Simulation summary

non-crystalline Al2O3 with 7.2 surface OH groups per square nanometer, reaction O-H* + MoO2Cl2 → O-MoO2Cl* + HCl at a full inhibitor layer of phenol (bound by phenol + OH* → C6H5O* + H2O; 3.6 per nm²), less one molecule per cell,, surface cell area 1.11 nm², p = 10 Pa | transition-state theory on r2SCAN+rVV10 (remark: not checked against measurements; one patch of a glass that a learned potential made; the slab has a lower form; with estimated vibrations) | Arrhenius activation energy referenced to the adsorbed state at 400 °C: 1.03 eV | log10 of the prefactor of the reaction from the adsorbed state in s⁻¹ at 400 °C: 13.2 | log10 of the surface reaction rate constant relative to the adsorbed state, k in s⁻¹, T = 400 °C: 5.5 | log10 of the backward rate constant (s⁻¹) at 400 °C: 9.8 | kB T² d ln k_des/dT for the gaseous product at 400 °C: 0.42 eV | log10 of the prefactor of desorption of the gaseous product in s⁻¹ at 400 °C: 15.8
amorphous SiO2 with 4.1 OH per nm², reaction [C4H9O3P]H* + Ru(EtCp)(dmpd) → [C4H9O3P]Ru(EtCp)* + Hdmpd (Ru(EtCp)(dmpd) = (2,4-dimethylpentadienyl)(ethylcyclopentadienyl)ruthenium) at a full inhibitor layer of butylphosphonic acid (bound by BuPO3H2 + OH* → PC4H10O3* + H2O; 3.4 per nm²), less one molecule per cell,, 1.45 nm² cell, gas at 10 Pa | transition-state theory on ωB97M-V//r2SCAN+rVV10 (remark: not checked against measurements; from a constrained structure, not a true saddle; one patch of a glass that a learned potential made; the slab has a lower form; with estimated vibrations) | Arrhenius activation energy referenced to the adsorbed state at 250 °C: 1.03 eV | log10 of the surface reaction rate constant relative to the adsorbed state, k in s⁻¹, T = 250 °C: 3.4 | log10 of the backward rate constant (s⁻¹) at 250 °C: 1.3 | lg of the reactive collision probability at the surface at 250 °C: -6.3
Cu(111) (clean surface), reaction HfCp(NMe2)3 → C11H22HfN3* + H* (by C-H scission; HfCp(NMe2)3 = (cyclopentadienyl)tris(dimethylamido)hafnium) at a full inhibitor layer of HCOOH (bound by HCOOH → CHO2* + ½ H2; 6.7 per nm²), surface cell area 1.48 nm², p = 10 Pa | transition-state theory on optB88-vdW//r2SCAN+rVV10 (remark: not checked against measurements; an unconfirmed saddle; the inhibitors move aside, over an unknown barrier; with estimated vibrations) | Arrhenius activation energy referenced to the adsorbed state at 250 °C: 0.54 eV | log10 of the surface reaction rate constant relative to the adsorbed state, k in s⁻¹, T = 250 °C: 7.5 | log10 of the backward rate constant (s⁻¹) at 250 °C: 5.9 | lg of the reactive collision probability at the surface at 250 °C: -1.6
Ir(111) (clean surface), reaction MoOCl4 → MoOCl3* + Cl*, surface cell area 1.02 nm², p = 10 Pa | transition-state theory on optB88-vdW//r2SCAN+rVV10 (remark: r2SCAN+rVV10 missed its lab check on sticking probabilities; a lower, reacted state exists; other bonds change too; the adsorbed molecule has a nearly broken bond) | Arrhenius activation energy referenced to the adsorbed state at 250 °C: 0.15 eV | log10 of the surface reaction rate constant relative to the adsorbed state, k in s⁻¹, T = 250 °C: 11.4 | log10 of the forward turnover frequency in s⁻¹ at 250 °C, neglecting the reverse reaction: 4.2
amorphous Si3N4 with 4.3 NH2 and 4.3 NH per nm², reaction N-H* + Ru(EtCp)2 → N-Ru(EtCp)* + EtCpH (Ru(EtCp)2 = bis(ethylcyclopentadienyl)ruthenium) at a full inhibitor layer of CF3COOH (bound by CF3COOH + NH2* → C2O2F3* + NH3; 3.4 per nm²), less one molecule per cell,, 1.16 nm² cell, gas at 10 Pa | transition-state theory on rev-vdW-DF2//r2SCAN+rVV10 (remark: not checked against measurements; its edge-sharing tetrahedra may be unusually reactive; one patch of a glass that a learned potential made; the slab has a lower form; with estimated vibrations) | Arrhenius activation energy referenced to the adsorbed state at 250 °C: 2.82 eV | log10 of the surface reaction rate constant relative to the adsorbed state, k in s⁻¹, T = 250 °C: -14.2 | log10 of the backward rate constant (s⁻¹) at 250 °C: 7.8 | kB T² d ln k_des/dT for the gaseous product at 250 °C: 0.80 eV | lg(k_des/s⁻¹) for gaseous product desorption, T = 250 °C: 10.7 | lg of the reactive collision probability at the surface at 250 °C: -26.4
W(110) (clean surface), reaction Hf(NEtMe)4 → C12H31HfN4* + H* (by C-H scission; Hf(NEtMe)4 = tetrakis(ethylmethylamido)hafnium) at a full inhibitor layer of bis(dimethylamino)dimethylsilane (bound by SiMe2(NMe2)2 → SiC4H12N* + C2H6N*; 1.3 per nm²), surface cell area 1.48 nm², p = 10 Pa | transition-state theory on optB88-vdW//r2SCAN+rVV10 (remark: not checked against measurements; an unconfirmed saddle; with estimated vibrations) | Arrhenius activation energy referenced to the adsorbed state at 250 °C: 1.63 eV | log10 of the surface reaction rate constant relative to the adsorbed state, k in s⁻¹, T = 250 °C: -6.3 | lg of the reactive collision probability at the surface at 250 °C: -17.5
Ru(0001) (clean surface), reaction Hthd → C11H19O2* + H* (by C-H scission; Hthd = 2,2,6,6-tetramethyl-3,5-heptanedione (enol)), surface cell area 1.57 nm², p = 10 Pa | transition-state theory on rev-vdW-DF2//r2SCAN+rVV10 (remark: this method missed its lab check on sticking probabilities) | Arrhenius activation energy referenced to the adsorbed state at 250 °C: 0.34 eV | log10 of the surface reaction rate constant relative to the adsorbed state, k in s⁻¹, T = 250 °C: 9.8 | log10 of the backward rate constant (s⁻¹) at 250 °C: 7.5 | lg of the reactive collision probability at the surface at 250 °C: 0.0
clean TiN(100) surface, reaction C2H3O2* + H2O → AcOH + OH* at a full inhibitor layer of acetic acid (bound by AcOH → C2H3O2* + ½ H2; 5.6 per nm²), surface cell area 1.78 nm², p = 10 Pa | transition-state theory on rev-vdW-DF2//r2SCAN+rVV10 (remark: r2SCAN+rVV10 missed its lab check on layers' densities and losses; a higher saddle may lie on the way; the saddle may be that of another motion; the top comes before the co-reactant splits) | Arrhenius activation energy referenced to the adsorbed state at 250 °C: 1.33 eV | log10 of the surface reaction rate constant relative to the adsorbed state, k in s⁻¹, T = 250 °C: -0.1 | log10 of the backward rate constant (s⁻¹) at 250 °C: 11.9 | lg of the reactive collision probability at the surface at 250 °C: -12.0
hydroxylated (-111) surface of monoclinic ZrO2, with 4.5 bridging OH groups per nm², reaction [C4H10O3P]H* + Ru(EtCp)2 → [C4H10O3P]Ru(EtCp)* + EtCpH (Ru(EtCp)2 = bis(ethylcyclopentadienyl)ruthenium) at a full inhibitor layer of butylphosphonic acid (bound by BuPO3H2 + OH* → PC4H10O3* + H2O; 4.5 per nm²), less one molecule per cell,, surface cell area 1.33 nm², p = 10 Pa | transition-state theory on r2SCAN+rVV10 (remark: not checked against measurements; from a constrained structure, not a true saddle; the reference layer relaxed to a lower form; with estimated vibrations) | Arrhenius activation energy referenced to the adsorbed state at 250 °C: 2.90 eV | log10 of the prefactor of the reaction from the adsorbed state in s⁻¹ at 250 °C: 12.5 | log10 of the surface reaction rate constant relative to the adsorbed state, k in s⁻¹, T = 250 °C: -15.5 | log10 of the backward rate constant (s⁻¹) at 250 °C: 2.5 | lg of the reactive collision probability at the surface at 250 °C: -25.5
amorphous HfO2 with 6.7 OH per nm², reaction O-H* + MoCl5 → O-MoCl4* + HCl at a full inhibitor layer of ethanol (bound by EtOH + OH* → C2H5O* + H2O; 5.9 per nm²), less one molecule per cell,, 1.19 nm² cell, gas at 10 Pa | transition-state theory on rev-vdW-DF2//r2SCAN+rVV10 (remark: not checked against measurements; from a constrained structure, not a true saddle; its electronic state is in doubt; one patch of a glass that a learned potential made; with estimated vibrations) | Arrhenius activation energy referenced to the adsorbed state at 400 °C: 0.42 eV | log10 of the surface reaction rate constant relative to the adsorbed state, k in s⁻¹, T = 400 °C: 7.5
Mo(110) (clean surface), reaction Ru(EtCp)2 → C14H17Ru* + H* (by C-H scission; Ru(EtCp)2 = bis(ethylcyclopentadienyl)ruthenium) at a full inhibitor layer of (dimethylamino)trimethylsilane (bound by SiMe3(NMe2) → SiC5H14N* + ½ H2; 2.0 per nm²), less one molecule per cell,, surface cell area 1.54 nm², p = 10 Pa | transition-state theory on rev-vdW-DF2//r2SCAN+rVV10 (remark: not checked against measurements; an unconfirmed saddle; with estimated vibrations) | Arrhenius activation energy referenced to the adsorbed state at 250 °C: 0.26 eV | log10 of the surface reaction rate constant relative to the adsorbed state, k in s⁻¹, T = 250 °C: 10.5 | log10 of the backward rate constant (s⁻¹) at 250 °C: 10.8 | lg of the reactive collision probability at the surface at 250 °C: 0.0
non-crystalline Ta2O5 with 4.7 surface OH groups per square nanometer, reaction [C2H3O2]* + MoO2Cl2 → Cl* + [C2H3O2]MoO2Cl* at a full inhibitor layer of acetic acid (bound by AcOH + OH* → C2H3O2* + H2O; 3.9 per nm²), surface cell area 1.27 nm², p = 10 Pa | transition-state theory on HSE06-D3(BJ)//r2SCAN+rVV10 (remark: not checked against measurements; a lower path may exist; from a constrained structure, not a true saddle; one patch of a glass that a learned potential made; the reference layer relaxed to a lower form; the slab has a lower form; the top may be a constrained point on the way into the layer; with estimated vibrations) | Arrhenius activation energy referenced to the adsorbed state at 400 °C: 0.70 eV | log10 of the surface reaction rate constant relative to the adsorbed state, k in s⁻¹, T = 400 °C: 8.3 | log10 of the forward turnover frequency in s⁻¹ at 400 °C, neglecting the reverse reaction: 3.8
amorphous Si2N2O with 1.7 NH2, 3.4 OH and 3.4 NH per nm², reaction Ru(tmm)(CO)3 → Ru(tmm)(CO)2* + CO (Ru(tmm)(CO)3 = tricarbonyl(trimethylenemethane)ruthenium) at a full inhibitor layer of (dimethylamino)trimethylsilane (bound by SiMe3(NMe2) + H* → SiC3H9* + C2H7N; 2.5 per nm²), less one molecule per cell,, 1.18 nm² cell, gas at 10 Pa | transition-state theory on ωB97M-V//r2SCAN+rVV10 (remark: not checked against measurements; its edge-sharing tetrahedra may be unusually reactive; one patch of a glass that a learned potential made; the slab has a lower form; with estimated vibrations) | Arrhenius activation energy referenced to the adsorbed state at 250 °C: 1.66 eV | log10 of the surface reaction rate constant relative to the adsorbed state, k in s⁻¹, T = 250 °C: -2.2 | log10 of the backward rate constant (s⁻¹) at 250 °C: 6.5 | kB T² d ln k_des/dT for the gaseous product at 250 °C: 0.26 eV | lg(k_des/s⁻¹) for gaseous product desorption, T = 250 °C: 10.8 | lg of the reactive collision probability at the surface at 250 °C: -14.2
amorphous MoO3 with an OH density of 4.1 nm⁻², as a model of native Mo oxide, reaction O-H* + Ru(dmpd)2 → O-Ru(dmpd)* + Hdmpd (Ru(dmpd)2 = bis(2,4-dimethylpentadienyl)ruthenium), surface cell area 1.46 nm², p = 10 Pa | transition-state theory on rev-vdW-DF2//r2SCAN+rVV10 (remark: this method missed its lab check on sticking probabilities; a structure isn't fully relaxed; an upper limit; from a constrained structure, not a true saddle; includes a surface proton's move; its electronic state is in doubt; one patch of a glass that a learned potential made; with estimated vibrations) | Arrhenius activation energy referenced to the adsorbed state at 250 °C: 1.34 eV | log10 of the surface reaction rate constant relative to the adsorbed state, k in s⁻¹, T = 250 °C: -0.3
AlN(0001), with NH2 on three in four of the top Al atoms and NH3 on the rest, carrying the product of N-H* + Ru(EtCp)2 → N-Ru(EtCp)* + EtCpH, reaction Ru(EtCp)* + H2 → RuH* + EtCpH, surface cell area 1.00 nm², p = 10 Pa | transition-state theory on HSE06-D3(BJ)//r2SCAN+rVV10 (remark: not checked against measurements; a higher saddle may lie on the way; the polar slab has an unscreened field; the precursor's own reaction is doubtful; the reference surface relaxed to a lower form) | Arrhenius activation energy referenced to the adsorbed state at 250 °C: 1.58 eV | log10 of the surface reaction rate constant relative to the adsorbed state, k in s⁻¹, T = 250 °C: -5.4 | log10 of the backward rate constant (s⁻¹) at 250 °C: 8.6 | log10 of the forward turnover frequency in s⁻¹ at 250 °C, neglecting the reverse reaction: -12.6